Q: What does r²SCAN+U give for orthorhombic BaNiF5 (No. 19)?
A: The me* along c is 16 m0 and the electron effective mass along [010] is 32 m0.